r2SCAN+rVV10 on rescaled r2SCAN geometries gives the bound O–vacancy pair, with the vacancy on the Co site, in cobalt disilicide in Fm-3m (remark: not checked against measurements) a log10 of the vacancies per host atom needed to trap half of the O (100 °C) of -16.4, a log10 of the vacancies per host atom needed to trap half of the O (400 °C) of -9.1 and a log10 of the vacancies per host atom needed to trap half of the O (800 °C) of -5.7.

HSE06 gives Al-site Ta in α-aluminium oxide in R-3c (charge -3, spin 1/2, about C1 symmetry, nucleus: Al with 3 O at 1.83 to 1.93 Å, 2.54 Å from the atom with the most spin) (remark: this charge is never the stable one; the isotropic part lacks core polarization) an isotropic ²⁷Al hyperfine coupling a of -17.4 MHz and an axial ²⁷Al hyperfine coupling b (A∥ = a + 2b) of 4.38 MHz.

DD-r2SCAN gives an As vacancy defect adjacent to a Ga antisite on the As site in zincblende gallium(III) arsenide (in its lowest form at each charge) a relaxation volume (charge -1, Fermi level at the valence band top) of -5.2 Å³, a relaxation volume (charge -1, Fermi level at the conduction band bottom) of -23.5 Å³, a slope of the formation energy with tensile biaxial strain in the (001) plane (charge -1, Fermi level at the valence band top, minimum over orientations) of -17 meV/%, a slope of the formation energy with tensile biaxial strain in the (001) plane (charge -1, Fermi level at the valence band top, maximum over orientations) of 67 meV/%, a slope of the formation energy with tensile strain under uniaxial stress along [110] (charge -1, Fermi level at the valence band top, minimum over orientations) of -23 meV/% and a slope of the formation energy with tensile strain under uniaxial stress along [110] (charge -1, Fermi level at the valence band top, maximum over orientations) of 88 meV/%.

HSE06 predicts that a C vacancy defect adjacent to Si-site Mg in 4H-carborundum in P6_3mc (in its lowest form at each charge) (remark: not checked against measurements) has a change in formation energy at a hydrostatic volume change of -1.5% (charge +1, Fermi level at the valence band top) of 85 meV, a change in formation energy at a hydrostatic volume change of +1.5% (charge +1, Fermi level at the valence band top) of -95 meV, a change in formation energy at -2% biaxial strain in the (001) plane (charge +1, Fermi level at the valence band top) of 154 meV, a change in formation energy at +2% biaxial strain in the (001) plane (charge +1, Fermi level at the valence band top) of -143 meV, a change in formation energy at -1% strain under uniaxial stress along [100] in the most favourable orientation (charge +1, Fermi level at the valence band top) of 44 meV and a change in formation energy at +1% strain under uniaxial stress along [100] in the most favourable orientation (charge +1, Fermi level at the valence band top) of -18 meV.